First-principles data

r2SCAN + T-matrix and Boltzmann transport gives an As dopant on an O site in beta-gallium(III) oxide (threefold (two tetrahedral Ga neighbors) O site, charge -1, As relaxed off the site, no free-carrier scattering, 1e20 defects/cm³) (remark: this method missed its lab check on dopants that give free carriers) an average mass-only phonon-defect scattering rate at 1.5 THz of 0.32 ns⁻¹, an average mass-only phonon-defect scattering rate at 2 THz of 1.4 ns⁻¹, an average mass-only phonon-defect scattering rate at 3 THz of 14 ns⁻¹, an average mass-only phonon-defect scattering rate at 4 THz of 20 ns⁻¹ and an average mass-only phonon-defect scattering rate at 6 THz of 14 ns⁻¹.